[r2SCAN on HSE06 geometries] β-silicon nitride [P63/m], Mg_Si center, charge 0, spin 1, about Cs symmetry, nucleus: N with 3 Si at 1.72 to 1.74 Å, 5.58 Å from the atom with the most spin, mean of 2 alike (remark: in a test radical the isotropic part was over 25% off the all-electron value): a_iso(¹⁴N) = 1.30 MHz, ¹⁴N anisotropic hyperfine constant b (A∥ = a + 2b) = 0.91 MHz